DFT results

crystal & symmetry & system & method & remark & result \\
\hline
luzonite-type Ga3InAs4 & - & vanadium replacing gallium, in the growth that favours it most & r²SCAN+rVV10 with HSE06 band edges & - & formation energy at the VBM for charge state +2 2.15 eV; formation energy at the VBM for charge state +1 1.49 eV; formation energy at the VBM for charge state 0 1.32 eV; formation energy at the VBM for charge state -1 2.43 eV \\
Sn2Sr3O7(100) surface & #63 & terminated by O over Sr, from the bulk band edges & HSE & - & ionisation energy 5.4 eV \\
Sm(SeO3)Cl & Pnma & C on O's site, site 4c at 0.25 0.25 0.81 & r²SCAN with HSE06 band edges & further charges may be stable & FWHM at 300 K of the luminescence from hole capture by a centre of charge 0 0.58 eV \\
NbFeTe2 & #14 & - & r²SCAN+rVV10 & - & heat of formation -0.4 eV/atom \\
Ce3B2N4 & Immm & (001) surface, ending in Ce over 2 N & r²SCAN & - & surface energy γ 1.5 J/m² \\
Cu2HfTe2S & C2/m & self-trapped hole & r²SCAN & no self-trapped carrier was found & E_trap 0.00 eV \\
matlockite-type neodymium oxide chloride & - & carbon replacing oxygen (C(O)) & r²SCAN with HSE06 band edges & further charges may be stable & zero-phonon transition energy for electron capture by the q = +2 defect 3.16 eV; relaxation energy for electron capture in charge state +2 0.99 eV; ⟨ħω⟩ (e⁻ capture, initial q = +2) 96 meV; classical electron capture barrier ΔEb (initial charge +2) 1.20 eV; emission maximum assuming radiative electron capture by a center of charge +2 2.17 eV; emission FWHM at 300 K for electron capture in charge state +2 0.74 eV \\
CrZnCa2N4(110) surface & #31 & terminated by Zn over N, from the bulk band edges & HSE & - & ionisation energy 4.0 eV \\
Mo3InLiO8 & #156 & nitrogen replacing oxygen (N(O)), site 3d at 0.5 0.5 0.32, in the growth that favours it most & r²SCAN with HSE06 band edges & - & formation energy at the VBM for charge state +1 0.74 eV; formation energy at the VBM for charge state 0 1.34 eV; formation energy at the VBM for charge state -1 2.49 eV \\
Hf3O3N2 & #8 & interstitial hafnium (Hf(i)) & r²SCAN with HSE06 band edges & - & 0–0 transition energy for hole capture starting from charge state +3 2.59 eV; relaxation energy for hole capture in charge state +3 0.80 eV; mean phonon energy ħω for hole capture at q = +3 55 meV; lower bound to the Huang-Rhys S factor for hole capture at a centre in charge state +3 14.4; classical energy barrier for hole capture by multiphonon emission at charge +3 1.01 eV; emission peak energy for radiative hole capture in charge state +3 1.79 eV \\
delafossite CuYO2 & #166 & zirconium replacing yttrium (Zr(Y)) & DD-RSH-CAM & - & (+1/−1) defect level above the top of the valence band 3.90 eV; (+1/−1) defect level below the bottom of the conduction band 1.10 eV \\
CuP10 & #2 & neutral phosphorus vacancy (V(P)), site 2i at 0.05 0.32 0.92, P-rich & r²SCAN+rVV10 & - & formation energy E_f 1.3 eV \\
Zn0.375Ni0.625TiO3 & #148 & randomly substituted solid solution & r²SCAN+U & - & mean Ni–O NN distance 2.08 angstrom; mean Zn–O NN distance 2.12 angstrom \\
PtGeTe4 & #12 & - & r²SCAN+rVV10 & - & heat of formation -0.2 eV/atom \\
gaspéite (nickel(II) carbonate) & - & (10-14) face, terminated by O over NiCO & r²SCAN+U & - & sphere-integrated magnetisation of the outermost nickel atoms 1.69 Bohr magnetons \\
Al2BiS4 & #126 & fluorine replacing sulfur (F(S)), in the growth that favours it most & r²SCAN with HSE06 band edges & - & midgap formation energy 1.28 eV \\